According to DD-r²SCAN, Cl at the O position adjacent to Be at the Ga position in monoclinic Ga2O3 (ground-state structure at each charge state q) (remark: not checked against measurements) has a relaxation volume for q = +1, E_F at the VBM of 3.8 Å³ and a relaxation volume for q = +1, E_F at the CBM of 11.0 Å³.